First-principles data

Zr3InC [Pm-3m], neutral indium vacancy, 40-atom cell | HSE06 | density of states within about 0.4 eV of the Fermi level 0.433 states/eV per atom
Mg4Ag5Bi [P4/mmm], lead atom occupying a bismuth lattice site, 1 in 4 | HSE12 (remark: doubtful) | density of states within about 0.4 eV of the Fermi level 0.216 states/eV per atom
ζ′-Au5Sn, titanium atom occupying a gold lattice site (next to 9 Au and 3 Sn), 1 in 20 | PBEsol | density of states within about 0.4 eV of the Fermi level 0.410 states/eV per atom
La2Ir4AsP3 [P-4m2], germanium atom occupying an arsenic lattice site, 1 in 4 | HSE06 | density of states within about 0.4 eV of the Fermi level 0.304 states/eV per atom
Ta2InSe2S2 [Cm], neutral selenium vacancy, 35-atom cell | PBEsol | density of states within about 0.4 eV of the Fermi level 0.431 states/eV per atom
Zr6GaBi2 [P-62m], neutral bismuth vacancy, 27-atom cell | HSE06 | density of states within about 0.4 eV of the Fermi level 0.468 states/eV per atom
Ba3Fe2BiO9 [P-3m1] | HSE06 | density of states within about 0.4 eV of the Fermi level 0.070 states/eV per atom | spin polarisation near the Fermi level 99.95 % | largest spin moment on one atom 3.951 μB
PtCuAl6 [P4/mmm], gallium atom occupying an aluminum lattice site (site 1 of 3), 1 in 24 | PBEsol | density of states within about 0.4 eV of the Fermi level 0.359 states/eV per atom